{"formula": "Ti6O9(BO3)N", "sg": "P-6", "xc": "r²SCAN, for one domain at 0 K", "size of the longitudinal piezoelectric coefficient d along c [pC/N]": 0.0}
{"formula": "barium indium oxide (BaIn2O3)", "sg": "P6322", "xc": "TASK", "computed excess of the least direct gap over the band gap in TASK [eV]": 0.00}
{"formula": "LaThGe2MoN7", "sg": "Cmm2", "xc": "Meep, on r²SCAN with the gap of HSE06", "efficiency of a flat lens's zone at 532 nm [%]": 70}
{"formula": "ZnGa4ON4", "sg": "R3m", "xc": "r²SCAN", "density [g/cm³]": 6.01, "energy above competing phases [meV/atom]": 7, "cohesive energy [eV/atom]": 4.30}
{"formula": "LiPtAl2 intermetallic", "sg": "Fm-3m", "case": "(221) facet", "xc": "GGA-PBEsol", "work function [eV]": 3.82}
{"formula": "rubidium indium arsenide (RbIn4As4)", "sg": "P-3m1", "xc": "r²SCAN", "shear modulus [GPa]": 19, "Young's modulus [GPa]": 49}
{"formula": "Y3CN", "sg": "Fddd", "xc": "r²SCAN", "magnetic moment [μB per atom]": 0.05}
{"formula": "gallium rhodium oxide (GaRh3O6)", "sg": "R3", "case": "temperature: 300", "xc": "r²SCAN", "lattice thermal conductivity in its best direction at 300 K by the Boltzmann equation in r2SCAN [W/(m K)]": 31.42, "mean lattice thermal conductivity with one isotope of each element at 300 K by the Boltzmann equation in r2SCAN [W/(m K)]": 30.93, "share of the heat-carrying phonons' scattering that is by four-phonon collisions at 300 K by the Boltzmann equation in r2SCAN [%]": 3.0, "free path beyond which half of the heat is carried at 300 K by the Boltzmann equation in r2SCAN [nm]": 144.4, "lattice thermal conductivity along a at 300 K by the Boltzmann equation in r2SCAN [W/(m K)]": 31.42, "lattice thermal conductivity along b at 300 K by the Boltzmann equation in r2SCAN [W/(m K)]": 31.42}